DFT results

r2SCAN+rVV10 predicts that CS14 [R-3m, No. 166] (at 0.5 GPa) has a m_e* of 0.60 m_0.